1. LuVNO [P4/mmm], Vac(Lu)^{×} center, 32-atom simulation cell, with respect to the elemental phases: r²SCAN (remark: doubtful: two programs disagree under PBEsol) formation enthalpy 6.8 eV
2. ordered Hf0.375Zr0.375Ti0.25N [Cm], V(Zr)^{×} center (site 2 of 3), 48-atom simulation cell, with respect to the elemental phases: PET-OMat-S (machine-learned potential) formation enthalpy 2.5 eV
3. In2GaAl3Sb6 [Pmm2], Sb(Al)^{×} center (site 1 of 2), 48-atom simulation cell, with respect to the elemental phases: MS1 (remark: doubtful: it includes the strain energy of another functional's geometry) formation enthalpy 1.8 eV
4. Y6Ge2SbSe3 [P-1], neutral Sb-on-Se antisite (site 1 of 2), 36-atom cell, from the pure elements: HSE (remark: doubtful: it includes the strain energy of another functional's geometry) formation enthalpy 1.6 eV